{"formula": "Hg3SeTe2", "sg": "No. 44", "xc": "PET-MAD-S 1.6 (machine-learned potential)", "GH [GPa]": 11.66, "polycrystalline Young's modulus (Hill) [GPa]": 31.93, "Poisson's ratio νH in the Hill approximation": 0.369, "polycrystalline longitudinal elastic wave velocity vl [km/s]": 2.695, "vt (polycrystal) [km/s]": 1.229, "θD from the mean sound velocity [K]": 127.9}
{"formula": "iridium ditelluride (IrTe2)", "sg": "No. 164", "case": "+3% (0001) biaxial strain, out-of-plane dimension fixed", "xc": "PBE+D3(BJ)", "density of states N(E) averaged over approximately EF ± 0.2 eV [states/eV per atom]": 0.628, "Fermi-surface average of vF [10⁵ m/s]": 5.325, "strain-induced change in total energy [meV atom⁻¹]": 25.73, "direction-averaged in-plane stress σip (positive for tension) [GPa]": 5.343}
{"formula": "cuprite (copper(I) oxide)", "case": "ε_biax = +1.6% in the (110) plane", "measured": "unstrained Cu2O (Pn-3m): highest zone-centre phonon 79 meV (Γ4- (Γ15-) mode)", "xc": "PET-MAD-S 1.6 (machine-learned potential)", "remark": "without LO-TO splitting", "highest Γ-point phonon frequency [cm⁻¹]": 661}
{"formula": "TiNi3Li3O8", "sg": "No. 15", "xc": "PBE+U", "mean atomic volume [Å3/atom]": 9.4}